First-principles data

According to LAK on r2SCAN geometries, a Zn atom (neighbours O at 1.99, 2.00 and 2.17 Å; H at 1.73 Å; nearest metal Zn at 2.72 Å; 1.73 Å from the defect) at an O vacancy holding one H (charge -1; as H on metal; the missing O was bonded to 2 In and 2 Zn; nearest metals Zn at 1.8 Å, In at 2.1 Å, Zn at 2.1 Å, In at 2.4 Å and Ga at 3.3 Å) in amorphous InGaZnO4 (cooled at 270 K/ps) (remark: such values missed their lab check; a learned potential made the glass; it may ionize in a larger cell; metals trap two of the electrons, and in HSE06 such forms are almost never as stable as charge +1) has a quadrupole coupling C_Q of ⁶⁷Zn of 18.2 MHz and a field-gradient asymmetry η of 0.64.